First-principles data

Formula & Theory & net Bader charge of the adsorbate [e] & Adsorbate-induced work function change, one adsorbate per 1.07 nm² [eV] & Highest harmonic wavenumber of the adsorbate [cm^-1] \\
\hline
RhCl on Rh(211) & rev-vdW-DF2 & -0.28 & -0.03 & 251 \\